DFT results

Formula; Space group; Case; Theory; Remark; Result
Ta(CH3)3Cl2···SiF2 reactant complex on the gas-phase insertion pathway to Ta(SiF2CH3)(CH3)2Cl2; -; spin multiplicity 1; ωB97M-V//ωB97X-D3(BJ); not checked against measurements; ΔH(298 K) relative to separated reactants -17.4 kJ mol⁻¹
a-Hf2Si2O5N2; -; reaction Hf-O + NH3 → Hf-NH2 + H-O of one molecule with one Hf-O bond, at one representative 2.33 Å Hf–O bond, attacked Hf coordinated by 5 O and 2 N, leaving O by 1 Si and 2 Hf at 87° and 108° to that bond; r2SCAN on r2SCAN+rVV10 geometries; "barely checked against measurements; a learned potential made the glass; other bonds change too; probably about 0.2 eV too low, to judge by coupled cluster on molecules; the search is unsure in glasses with a metal; the attacked bond doesn't fully break"; barrier height ΔE‡ relative to the infinitely separated molecule and glass 1.89 eV
In-Ga-O in the amorphous phase (In:Ga at. ratio 2:1); -; O atom (bonded to 2 In and 1 Ga at 1.85 to 2.14 Å) (the lower in coupling of 2 such), no defects, quench #4; LAK on r2SCAN geometries; "such values missed their lab check; a learned potential made the glass"; ¹⁷O quadrupole coupling constant (C_Q) 2.50 MHz
bare RuO2(110); -; ordered monolayer of the thiol C4H10S (R-SH → RS* + H*, R = butyl, H* on a surface anion), 2.55 molecules per nm², 1 per cell; optB88-vdW on rev-vdW-DF2 geometries; "not checked against measurements; r2SCAN+rVV10's magnetism here may be an artefact; without spin, though the layer may be magnetic"; monolayer formation energy per molecule from the uncoated substrate and the vapor (negative values favorable) -2.78 eV
Ga-Zn-O in the amorphous phase (Ga:Zn at. ratio 5:1); -; "Zn atom (bonded to 4 O; 3.07 Å from the defect) at interstitial H (charge +1; as a hydroxyl; nearest metals Ga at 2.3 Å, Ga at 2.5 Å, Zn at 2.6 Å, Ga at 2.6 Å and Zn at 3.1 Å)"; HSE06 on r2SCAN geometries; "such values missed their lab check; a learned potential made the glass"; ⁶⁷Zn NQCC (C_Q) -12.1 MHz
4H-SiC substrate with its polar faces covered by nitrided SiO2; -; "added F atom (bonded to 1 Si at 1.60 Å; 0.8 Å into the amorphous SiO2 from the interface at the Si face (0001) of 4H-SiC) at a Si dangling bond (backed by three C) with added F (charge 0; at the interface at the Si face (0001) of 4H-SiC) in a stack"; PBEsol ΔSCF on HSE06 geometries; "atoms' shifts narrowly missed their lab check; one small model of the interface"; binding-energy separation between the F 1s core level and the 4H-SiC VBM (calibrated with one measured line) 684.74 eV
amorphous Al2O3 with 7.2 OH per nm²; -; "N atom (bonded to 2 C and W; accepting an H bond from O) of intact adsorbed W(NtBu)2(NMe2)2, coverage 0.45 per nm²"; r2SCAN ΔSCF on r2SCAN+rVV10 geometries; "not checked against measurements; one small patch, and a learned potential made the glass; the surface is metastable, as it has a lower form; at best metastable, as a reacted form is lower"; "N 1s binding energy shift with respect to N bonded to 2 C and W in gas-phase BTBMW -0.53 eV; initial-state part of the N 1s shift (relative to N bonded to 2 C and W in gaseous W(NtBu)2(NMe2)2) 0.11 eV; final-state (screening) part of the N 1s shift (relative to N bonded to 2 C and W in gaseous W(NtBu)2(NMe2)2) -0.64 eV"
niobium trialuminide (NbAl3); I4/mmm, #139; rhodium substituting for niobium (RhNb), chemical-potential range limited by precipitation of the pure elements or by vacancies forming spontaneously, without other compounds as competing phases; PBEsol on r2SCAN geometries; not checked against measurements; "dissolution energy of Rh from bulk Rh (Nb-rich) 0.14 eV; dissolution energy of Rh from bulk Rh (Al-rich) -1.56 eV"
In-Zn-O in the amorphous phase (In:Zn at. ratio 1:3); -; "Zn atom (neighbours O at 1.94, 2.02 and 2.06 Å; H at 1.74 Å; nearest metal Zn at 2.75 Å; 1.74 Å from the defect) at an O vacancy holding one H (charge -1; as H on metal; the missing O was bonded to 1 In and 3 Zn; nearest metals Zn at 1.9 Å, Zn at 2.1 Å, Zn at 2.1 Å, In at 2.2 Å and Zn at 3.1 Å)"; HSE06 ΔSCF on r2SCAN geometries; "not checked against measurements; a learned potential made the glass; it may ionize in a larger cell; metals trap two of the electrons, and in HSE06 such forms are almost never as stable as charge +1; without the cell's charged background, about 0.2 eV higher per unit of positive charge"; zinc 2p core-level binding energy minus its mean value in the film without defects 0.10 eV
AbbA CbA-stacked HfSSe/GaSe heterobilayer with HfSSe on top (S-Hf-Se from the bottom); -; stacking listed bottom to top, anions in uppercase, layers strained to a common in-plane lattice constant; LDA; not checked against measurements; "stacking energy relative to AbbA BaC -17.44 meV per unit cell; vdW gap d_vdW (atomic plane to atomic plane) 2.931 Å; Δφ (electrostatic potential in vacuum, above minus below) -88.7 mV; wavenumber of the rigid-layer shear mode 15.3 cm-1; rigid-layer compressional mode frequency 28.6 cm-1"
crystalline GaSb (F-43m) containing 6.25 Si_Sb impurities per hundred Sb sites (1.1×10²¹ cm⁻³); -; periodically repeated neutral impurity, at the pure host's r2SCAN+rVV10 lattice constants, SOC not included; HSE06 on r2SCAN geometries; not checked against measurements; "εv − εF 0.383 eV; distance of the Fermi level below the bottom of the conduction band 1.190 eV"
a-GeS2; -; one Xe atom; r2SCAN+rVV10; "not checked against measurements; a learned potential made the glass; in some cells the barrier is only a lower bound for its path, or the top is approximate, as no saddle converged"; "overall permeation barrier along the optimal minimum-energy path (MEP) through the glass, referenced to the isolated gas species (5-cell median) 0.90 eV; ZPE-corrected permeation barrier (highest point on the lowest-barrier path through the glass, relative to the free gas, median of 5 cells) 0.91 eV; migration barrier from the lowest-energy site to the highest saddle point on the most favorable path through the glass, median across 5 simulation cells 1.07 eV; diffusion barrier including zero-point energy, from the lowest-energy site to the top of the easiest path through the glass (median over 5 cells) 1.07 eV"